Calculated properties

Task: estimate the r2SCAN meta-GGA result for Pb2OsO6 in P2_1/c, no. 14.
Answer: σ_abs/V for a small spherical nanoparticle in water at λ = 400–700 nm 23 μm²/μm³ and σ_abs/V for a small spherical nanoparticle in water at λ = 700–1350 nm 8.2 μm²/μm³

Task: estimate the HSE06 hybrid DFT result for Ba2MgCl6 in P21/c.
Answer: calculated minimum direct band gap 6.99 eV and calculated band-gap energy (incl. SOC) 6.97 eV

Task: estimate the r2SCAN meta-GGA result for La5Si2Te in I4/mcm, no. 140.
Answer: EFG tensor eigenvalue Vzz for Si 3.94 ×10²¹ V/m², quadrupole asymmetry parameter for silicon 0.40, EFG tensor eigenvalue Vzz for Te 6.76 ×10²¹ V/m² and quadrupole asymmetry parameter for tellurium 0.00

Task: estimate the r2SCAN meta-GGA result for Ba3Si6O9N4 in P3, no. 143.
Answer: band gap pressure coefficient 67.2 meV/GPa, calculated volumetric deformation potential of the energy gap -6.06 eV, calculated aV (lowest direct gap) -6.09 eV and bulk modulus of elasticity 90.2 GPa